First-principles data

Crystal	Symmetry	Case	Method	Remark	Result
Ti3ZrB2	Cm, monoclinic	-	SevenNet-l3i5 (machine-learned potential)	-	B_0 141 GPa
Al4ScY3O12	Pm, monoclinic	-	DFT (PBEsol)	-	ΔE_f -3.40 eV/atom
MoWTa2	P4/mmm, tetragonal	-	PET-MAD-S 1.6 (machine-learned potential)	-	lowest ω_opt(Γ) (< 0 if imaginary) 100.5 cm⁻¹
MgAg2GeSe4	I-4	(100) surface, 11.9 Å film	HISS	-	electron affinity (EA) 4.86 eV
Li2SeI6	R-3, rhombohedral	nanosheet, thickness of 3 layers	r2SCAN+D3(BJ)	-	electron affinity (EA) 4.74 eV
Al5Cu	P-3m1, trigonal	neutral oxygen at an interstitial site (O_i), supercell of 24 atoms, under copper-rich conditions	DFT (r2SCAN)	doubtful	defect formation energy -3.83 eV
CsKAgSb	Ama2	-	DFT (r2SCAN)	-	ΔE_f -0.48 eV/atom
AgYS2	P3m1, trigonal	neutral sulfur antisite on the silver site (SAg), supercell size: 36 atoms, reference: pure elements	DFT (PBEsol)	doubtful: a label or description may not fit the structure that was computed	defect formation energy 1.42 eV
Pt2YCa	P4/mmm, tetragonal	-	DFT (PBEsol)	-	volume 20.5 Å3/atom
Cd7Se6Te	R3m	-	HSE03	-	calculated largest energy gap near the Fermi level 0.654 eV; calculated HOMO-LUMO gap 0.654 eV
W5NbTaAl	Pm, monoclinic	-	DFT (r2SCAN)	-	calculated density 15.57 g/cm^3; average nearest-neighbor distance 2.734 Å; a-axis lattice constant 5.513 Å; b lattice parameter 4.503 Å; c-axis length 5.522 Å; conventional-cell β 108.3 °
Ti3Sb	I4/mmm, tetragonal	neutral oxygen at an interstitial site (O_i), supercell of 36 atoms, under titanium-rich conditions	MACE-MPA-0 (machine-learned potential)	-	defect formation energy -4.69 eV
Ca5Mg3C16	Fmmm	-	DFT (PBEsol)	-	ΔE_f 0.26 eV/atom
VNiP	P-62m	neutral Ni vacancy, 27-atom cell, from the pure elements	optB88-vdW	doubtful: it includes the strain energy of another functional's geometry	defect formation energy 0.85 eV
PtPd3	P-6m2	(11-20) surface, 5.5 Å film	TASK	-	electron work function 4.75 eV
Nb3TaCa3N8	R-3m, rhombohedral	neutral tantalum antisite on the niobium site (TaNb), 30-atom supercell	HSEsol	-	density of states N(E) averaged over approximately E_F ± 0.4 eV 0.197 states/eV per atom